Simulation summary

Formula	Space group	Method	Remark	Static εr
GePbSi3C4Sn	P1	DFT (PBEsol)	doubtful	16.7